Calculated properties

Calculations on BaCaSnF<sub>8</sub> (Cm, #8) with MS1 yield a formation energy of -3.3 eV/atom.

With DFT-HSE06, we obtain for cadmium cyanamide (I-4m2, #119) a formation energy of 0.1 eV/atom.

With rev-vdW-DF2, we obtain for Ca2IrB (R3m) (remark: doubtful: it includes the strain energy of another functional's geometry) a formation energy of -0.4 eV/atom.

Calculations on Ge<sub>2</sub>SeS (Cm, #8) with r2SCAN+rVV10 yield a formation energy of -0.3 eV/atom.